Au3Cd (I4/mmm)
functional: BEEF-vdW
density of states within about 0.2 eV of the Fermi level: 0.295 states/eV per atom
mean Fermi velocity: 13.49 10⁵ m/s

Fe2Ga4NiY (R-3m)
functional: r2SCAN meta-GGA
density of states within about 0.2 eV of the Fermi level: 0.448 states/eV per atom
spin polarisation near the Fermi level: -10.51 %
shear modulus (Hill average): 41.36 GPa
Young's modulus (Hill average): 109.6 GPa
elastic constant C11: 198.2 GPa
elastic constant C12: 89.98 GPa

CdPd2Y3 (P4/mmm)
functional: WC
density of states within about 0.2 eV of the Fermi level: 0.679 states/eV per atom

BiHfSc (I4/mmm)
functional: DFT (PBEsol)
density of states within about 0.2 eV of the Fermi level: 0.948 states/eV per atom

TiNbN2 (P4/mmm), +1.6% biaxial strain in the (001) plane, other dimensions held
functional: vdW-DF-cx
density of states within about 0.2 eV of the Fermi level: 0.495 states/eV per atom
mean Fermi velocity: 7.455 10⁵ m/s
mean in-plane stress, positive in tension: 11.53 GPa

Co2Ir (Fd-3m)
functional: BEEF-vdW
density of states within about 0.2 eV of the Fermi level: 1.251 states/eV per atom
spin polarisation near the Fermi level: -77.94 %
shear modulus (Hill average): 89.19 GPa
Young's modulus (Hill average): 237.1 GPa
elastic constant C11: 342.4 GPa
elastic constant C12: 175.9 GPa

B4MgMn2W (Pmmm)
functional: HISS
density of states within about 0.2 eV of the Fermi level: 0.198 states/eV per atom
shear modulus (Hill average): 188.1 GPa
Young's modulus (Hill average): 440.5 GPa
Poisson's ratio (Hill average): 0.171
longitudinal speed of sound in a polycrystal: 7.644 km/s
transverse speed of sound in a polycrystal: 4.816 km/s

Al5Ni3Pt2 (P2/m)
functional: r2SCAN meta-GGA
density of states within about 0.2 eV of the Fermi level: 0.338 states/eV per atom

IrPtCuAl6 (P4mm)
functional: rSCAN
density of states within about 0.2 eV of the Fermi level: 0.397 states/eV per atom

Co3MnW (Cc), on the lattice of TaWCo3
functional: HISS
density of states within about 0.2 eV of the Fermi level: 0.349 states/eV per atom
spin polarisation near the Fermi level: 14.36 %
largest spin moment on one atom: 4.127 μB

CaPb2 (R-3m)
functional: DFT (PBEsol)
density of states within about 0.2 eV of the Fermi level: 0.230 states/eV per atom
mean Fermi velocity: 5.155 10⁵ m/s
shear modulus (Hill average): 18.34 GPa
Young's modulus (Hill average): 46.45 GPa
elastic constant C11: 52.37 GPa
elastic constant C12: 22.25 GPa

HfS4W (C2/m), on the lattice of HfTiS4
functional: DFT-LDA
density of states within about 0.2 eV of the Fermi level: 0.556 states/eV per atom

monoclinic barium bismuthate (C2/m), +5.4% shear strain between [010] and [100]
functional: BLYP
density of states within about 0.2 eV of the Fermi level: 0.142 states/eV per atom
energy relative to the unstrained cell: 6.091 meV/atom
shear stress: 1.941 GPa

Co4FePt4 (I4/mmm)
functional: DFT (PBEsol)
density of states within about 0.2 eV of the Fermi level: 1.018 states/eV per atom
spin polarisation near the Fermi level: -53.97 %
largest spin moment on one atom: 2.833 μB

C3P2Ta5 (R-3m)
functional: SOGGA
density of states within about 0.2 eV of the Fermi level: 0.262 states/eV per atom

IrSi2Ti2 (P4/mbm)
functional: HSE06 hybrid DFT
density of states within about 0.2 eV of the Fermi level: 0.315 states/eV per atom
shear modulus (Hill average): 137.0 GPa
Young's modulus (Hill average): 335.6 GPa
elastic constant C11: 424.0 GPa
elastic constant C12: 151.6 GPa
elastic constant C13: 105.7 GPa

IrCo2PtAl4 (R-3m)
functional: MS-B86bl
density of states within about 0.2 eV of the Fermi level: 0.269 states/eV per atom
spin polarisation near the Fermi level: 39.12 %
largest spin moment on one atom: 1.056 μB

TiNb6Pb (Amm2)
functional: SCAN+rVV10
density of states within about 0.2 eV of the Fermi level: 1.001 states/eV per atom

SScY (P4/nmm)
functional: r2SCAN meta-GGA
density of states within about 0.2 eV of the Fermi level: 0.678 states/eV per atom
shear modulus (Hill average): 57.71 GPa
Young's modulus (Hill average): 140.1 GPa
elastic constant C11: 148.4 GPa
elastic constant C12: 66.25 GPa
elastic constant C13: 39.18 GPa

B19 IrW, +2.4% uniaxial strain along [001]
functional: OFR2
density of states within about 0.2 eV of the Fermi level: 0.681 states/eV per atom

Ag9Cu (P4/m), +3% biaxial strain in the (100) plane
functional: N12
density of states within about 0.2 eV of the Fermi level: 0.272 states/eV per atom

Pb2SiC (R3m), at 1.5 GPa
functional: r2SCAN meta-GGA
density of states within about 0.2 eV of the Fermi level: 0.284 states/eV per atom

Au2InSb2 (P6_3/mmc)
functional: MVS
remark: doubtful
density of states within about 0.2 eV of the Fermi level: 0.356 states/eV per atom

UZnGa (P63/mmc)
functional: TM
density of states within about 0.2 eV of the Fermi level: 1.222 states/eV per atom
spin polarisation near the Fermi level: 35.59 %
largest spin moment on one atom: 2.445 μB